Simulation summary

Calculations on ordered CdS$_{0.5}$Se$_{0.5}$ in P4/mmm with DFT (r2SCAN) yield a V/N of 22 Å³ per atom.
With RPBE, we obtain for a neutral Ta vacancy in cubic perovskite TaKO$_{3}$ (35-atom cell, from the pure elements) (remark: doubtful: it includes the strain energy of another functional's geometry) a formation enthalpy of 17.4 eV.